PBEsol ΔSCF on r2SCAN+rVV10 geometries predicts that a C atom (in C2H4Al; bonded to 2 H, C and Al; one of 2 alike) of the adsorbed product of the step O-AlEt2* → O-Al(CH2CH2)* + C2H6 (earlier: AlEt3 monomer binds at O-H and loses Et as C2H6) on α-cristobalite SiO2(101) with 4.9 single silanols per nm² (coverage 0.61 per nm²) (remark: its lab check passed, but had no case like this; the product may have lower forms) has a binding energy E$_b$ of the carbon 1s level with respect to the vacuum level of the surface without adsorbates (calibrated to one measured line) of 288.60 eV.